DFT results

| compound | system | method | remark | principal ¹¹B hyperfine value (smallest in size) [MHz] | principal ¹¹B hyperfine value (middle in size) [MHz] | principal ¹¹B hyperfine value (largest in size) [MHz] | core-polarization part of the isotropic ¹¹B hyperfine coupling [MHz] |
|---|---|---|---|---|---|---|---|
| h-BN | C dopant on a B site paired with a vacant N site, at the measured lattice, charge -1, spin 1/2, about C1 symmetry, nucleus: B with 2 N at 1.41 to 1.45 Å and 1 C at 1.55 Å, 1.55 Å from the atom with the most spin | HSE06 hybrid DFT | this charge is never the stable one; in a test radical the isotropic part was over 25% off the all-electron value | -11.1 | -18.3 | -24.4 | -4.01 |